crystal; space group; case; functional; remark; result
ZnK₃H₅; #140; -; PBEsol+D3; -; average electron effective mass 0.55 mₑ
Cd6S5Se; R3; In substituting for Cd (site 1 of 4), 1 in 12; OFR2; doubtful: it includes the strain energy of another functional's geometry; substitution energy E_sub 0.97 eV
Pd₂ScLa; #123; neutral Pd-on-Sc antisite (Pd(Sc)), simulation box of 32 atoms; PBEsol; -; DOS within ~0.4 eV of EF 0.797 states/eV per atom
AlGaMgS₃Se; #8; -; PBEsol; -; formation energy per atom -0.99 eV atom⁻¹